{"compound": "bare bixbyite Y2O3(111)", "system": "ligand transfer O* + NbCl5 → O-NbCl4* + Cl*, which hands Cl to a top Y atom (originally bonded to 5 O), 1.94 nm² cell", "method": "HSE06-D3(BJ)//r2SCAN+rVV10", "remark": "not checked against measurements; the ligand ends on another atom", "reaction energy from the separated reactants to the product [eV]": -4.66, "energy change of reaction from isolated reactants to product, best site found [eV]": -5.26}
{"compound": "zinc-blende GaP", "system": "vacancy-assisted diffusion of substitutional Zn on Ga sites, path: the lowest for long-range travel, charge -4", "method": "DFT (PBEsol)", "remark": "the pair may not be bound; not checked against measurements", "diffusion barrier [eV]": 1.81}
{"compound": "amorphous In-Ga-Zn oxide (In:Ga:Zn = 3:1:1)", "system": "random atom, defect-free", "method": "LAK ΔSCF on r2SCAN geometries", "remark": "not checked against measurements; a learned potential made the glass", "site-averaged oxygen 1s core-electron binding energy shift (ΔCEBE) for the 5 sites bonded to 2 indium and 2 zinc atoms, relative to the oxygen mean in the defect-free film [eV]": -0.37, "O 1s ⟨ΔEb⟩ over the 9 sites with bonds to 3 In (zero at the mean O binding energy of the film without defects) [eV]": -0.37, "site-averaged oxygen 1s core-electron binding energy shift (ΔCEBE) for the 9 sites bonded to 3 indium and 1 gallium atoms, relative to the oxygen mean in the defect-free film [eV]": 0.30, "site-averaged oxygen 1s core-electron binding energy shift (ΔCEBE) for the 5 sites bonded to 3 indium and 1 zinc atoms, relative to the oxygen mean in the defect-free film [eV]": -0.09, "O 1s ⟨ΔEb⟩ over the 6 sites with bonds to 4 In (zero at the mean O binding energy of the film without defects) [eV]": 0.01, "Zn 2p core-level shift (CLS) averaged over 16 sites and referenced to the mean Zn binding energy in the defect-free film [eV]": 0.11}
{"compound": "initially bare amorphous HfO2, then modified (added HF: 0.8 per nm²)", "system": "recoil ejection of HfF from the surface, kick along the outward normal to the group HfF as a whole, which has 5 Hf-O bonds to the surface and whose Hf lies 2.00 Å below the highest atom, 1.19 nm² cell at 0 K, one trajectory after a recoil of 27.29 eV, the departing fragment being the kicked atoms with any ligands that hung on them, less any that have broken away", "method": "r2SCAN molecular dynamics", "remark": "a learned potential made the glass", "normal kinetic energy of the departing fragment at 10.3 fs [eV]": 25.82, "normal kinetic energy of the departing fragment at 20.8 fs [eV]": 22.59, "normal kinetic energy of the departing fragment at 31.3 fs [eV]": 18.93, "normal kinetic energy of the departing fragment at 44.8 fs [eV]": 14.48, "normal kinetic energy of the departing fragment at 58.3 fs [eV]": 11.46, "normal kinetic energy of the departing fragment at 73.3 fs [eV]": 9.08}
{"compound": "indium zinc oxide (amorphous, 2 In per 1 Zn)", "system": "In atom (bonded to 6 O; 3.53 Å from the defect) at interstitial H (charge -1; as a hydroxyl; nearest metals In at 2.4 Å, In at 2.7 Å, In at 2.7 Å, In at 2.8 Å and Zn at 2.8 Å)", "method": "HSE06 on r2SCAN geometries", "remark": "such values missed their lab check, which had only other elements; a learned potential made the glass; the structure isn't a minimum in HSE06; it may ionize in a larger cell; metals trap two of the electrons, and in HSE06 such forms are almost never as stable as charge +1", "¹¹⁵In C_Q [MHz]": 317}
{"compound": "alpha-Al₂O₃", "system": "substitutional Mg on the Al site paired with substitutional Ga on the Al site, charge +1, spin 1, about C1 symmetry", "method": "DD-PBE0 on HSE06 geometries", "total spin population on the Al atoms [electrons]": -0.04, "total spin population on the Ga atoms [electrons]": 0.00, "total spin population on the Mg atoms [electrons]": 0.01, "total spin population on the O atoms [electrons]": 2.04}
{"compound": "MgCp2 adsorbed on bare Cu2O(111)", "system": "coverage 0.81 per nm², intact", "method": "rev-vdW-DF2//r2SCAN+rVV10", "remark": "not checked against measurements; partly dissociated, with a bond stretched by over 18%; a bond of the surface opens", "energy of adsorption, negative when adsorption is favorable [eV]": -2.38}
{"compound": "trigonal CTa₂", "space_group": "P-3m1, No. 164", "system": "diffusion of interstitial Zn", "method": "DFT (r2SCAN)", "Q_Bader(Zn), lowest-energy state [e]": -1.32, "local magnetic moment on Zn in the most stable configuration [μ_B]": 0, "ground-state relaxation volume [Å^3]": 16.9, "closest Zn-Ta contact in the lowest-energy structure [Å]": 2.36, "closest Zn-C contact in the lowest-energy structure [Å]": 2.52}
{"compound": "a-InGaZnO (In:Ga:Zn = 1:4:1)", "system": "Ga atom (bonded to 4 O; 3.68 Å from the defect) at an O vacancy holding one H (charge +1; as H on metal; the missing O was bonded to 1 In and 2 Ga; nearest metals Ga at 2.1 Å, In at 2.5 Å, Ga at 2.6 Å, Ga at 3.2 Å and Ga at 3.4 Å)", "method": "DFT (r2SCAN)", "remark": "such values missed their lab check; a learned potential made the glass", "⁷¹Ga quadrupole coupling C_Q (eQV_zz/h) [MHz]": 20.2, "asymmetry parameter η of the electric field gradient tensor": 0.66}
{"compound": "extra hydrogen atom in an interstitial position near the boundary between Al₂O₃ (amorphous) and In₂O₃(001) (bixbyite)", "system": "2.3 Å into the bixbyite In2O3 from interface 1, bonded to 1 O at charge +1, bonded to 2 In at charge -1", "method": "DFT (r2SCAN)", "remark": "one site in one model; its depth differs with its charge; the same calculation in HSE06 missed its lab check", "effective correlation energy U_eff at charge state 0 [eV]": -3.52}
{"compound": "two-atom system of uncharged Lu and Pb in free space", "system": "lowest electronic state found, spin-unrestricted", "method": "scalar-relativistic r2SCAN", "difference between the numbers of majority- and minority-spin electrons at 0.45 Å": 1, "difference between the numbers of majority- and minority-spin electrons at 0.5 Å": 3, "difference between the numbers of majority- and minority-spin electrons at 0.6 Å": 3, "difference between the numbers of majority- and minority-spin electrons at 0.7 Å": 1, "difference between the numbers of majority- and minority-spin electrons at 0.8 Å": 1, "difference between the numbers of majority- and minority-spin electrons at 0.9 Å": 1}
{"compound": "cubic AlNi", "space_group": "Pm-3m, No. 221", "system": "Nb diffusing by the vacancy mechanism, on Ni's site, paired with a vacancy of Ni", "method": "RPBE on r2SCAN geometries", "remark": "the same calculation in r2SCAN missed its lab check; an upper bound", "Q at fixed vacancy concentration [eV]": 2.26}